crystal; space group; system; theory; remark; highest zone-center phonon [cm⁻¹]
Pb4HgSe5; I4/mmm; -; GFN1-xTB (tight binding); without LO-TO splitting; 182
ScAlBN3; P3m1; fixed GaAlBN3 cell; PET-OMAD-S (machine-learned potential); without LO-TO splitting; 1115
Hg5Se2Te3; R3m; +3% biaxial strain in the (001) plane, other dimensions held; SevenNet-l3i5 (machine-learned potential); without LO-TO splitting; 142
Ga3AlN4; P3m1; +1% isotropic strain within the (0001) plane; DFT (PBEsol); without LO-TO splitting; 747